Simulation summary

Calculations on the gas-phase reaction PdCp(allyl) + NH3 → PdCp(NH2) + propene with PBE0-D3(BJ) (remark: not checked against measurements; a ground state's spin is unsure) yield a reaction enthalpy at 298 K of 153.6 kJ mol⁻¹ and an entropy of reaction, ΔS_rxn (T = 298 K, P = 1 bar) of 47 J/(mol K).
With PBE0-D3(BJ)//ωB97X-D3(BJ), we obtain for the abstraction HfCl₄(g) + H(g) → HfCl₃(g) + HCl(g) (remark: the same calculation in ωB97M-V missed its lab check on transition metals' reaction enthalpies; strong spin-orbit coupling is left out) an enthalpy of reaction at 298 K of 71.6 kJ mol⁻¹.
With PW6B95-D3(BJ)//ωB97X-D3(BJ), we obtain for the gas-phase reaction Si(CH3)2(N(CH3)2)2 + Si(OH)2(OSiH3)2 → Si(CH3)2(N(CH3)2)(OSi(OH)(OSiH3)2) + HN(CH3)2 (second reactant: a molecular model of a geminal silanol; surface modeled: silica) (remark: not checked against measurements) an enthalpy of reaction at 298 K of -84.1 kJ mol⁻¹.
Calculations on the gas-phase silylation Ir(acac)(cod) + Si2H6 → Ir(SiH3)(cod) + SiH3OC(CH3)(CHC(CH3)(O)) (acac: acetylacetonate, cod: 1,5-cyclooctadiene) with ωB97M-V//ωB97X-D3(BJ) (remark: not checked against measurements) yield an enthalpy of reaction at 298 K of 117.6 kJ mol⁻¹, a Gibbs free energy change for the reaction at 100 °C and 1 bar of 101.4 kJ mol⁻¹, a Gibbs free energy change for the reaction at 200 °C and 1 bar of 97.2 kJ mol⁻¹, a Gibbs free energy change for the reaction at 300 °C and 1 bar of 93.0 kJ mol⁻¹ and a Gibbs free energy change for the reaction at 400 °C and 1 bar of 88.8 kJ mol⁻¹.
Calculations on the gas-phase reaction Ta(tBu)F4 → TaHF4 + Me2C=CH2 with PBE0-D3(BJ) (remark: not checked against measurements) yield a reaction enthalpy at 298 K of 122.8 kJ mol⁻¹ and an entropy of reaction, ΔS_rxn (T = 298 K, P = 1 bar) of 167 J/(mol K).
Calculations on the gas-phase reaction Ba(OiPr)2 → Ba(OH)(OiPr) + propene with r2SCAN-D4//PBE0-D3(BJ) (remark: not checked against measurements) yield a reaction enthalpy at 298 K of 68.2 kJ mol⁻¹.
Calculations on the gas-phase reaction SiBr2(CH3)2 → C2H6 + SiBr2 with rev-vdW-DF2//PBE0-D3(BJ) (remark: not checked against measurements) yield a reaction enthalpy at 298 K of 179.7 kJ mol⁻¹.
Calculations on the gas-phase reaction RuF3 → RuF2 + F with CCSD(T)//PBE0-D3(BJ) (remark: not checked against measurements; spin-orbit coupling is treated only roughly) yield a reaction enthalpy at 298 K of 300.2 kJ mol⁻¹.
Calculations on the gas-phase reaction SiI(CH3)3 → Si(CH2)(CH3)2 + HI with r2SCAN+rVV10//PBE0-D3(BJ) (remark: not checked against measurements) yield a reaction enthalpy at 298 K of 314.0 kJ mol⁻¹.
Calculations on the gas-phase reaction Al(Me-amd)(CH3)2 → Al(CH3NC(CH3)NCH2)(CH3)2 + H (Me-amd: N,N'-dimethylacetamidinate) with ωB97M-V//PBE0-D3(BJ) (remark: not checked against measurements) yield a reaction enthalpy at 298 K of 364.6 kJ mol⁻¹.
Calculations on the gas-phase reaction Si(CH3)2(N(CH3)2)2 + SiF(OSiH3)3 → SiF(CH3)2(N(CH3)2) + Si(OSiH3)3(N(CH3)2) (second reactant: a molecular model of a fluoride; surface modeled: silica) with r2SCAN-D4//ωB97X-D3(BJ) (remark: not checked against measurements) yield an enthalpy of reaction at 298 K of -16.2 kJ mol⁻¹.
Calculations on the gas-phase reaction Zn(C2H5)Cl → Zn(C2H5) + Cl with rev-vdW-DF2//PBE0-D3(BJ) (remark: not checked against measurements) yield a reaction enthalpy at 298 K of 433.9 kJ mol⁻¹.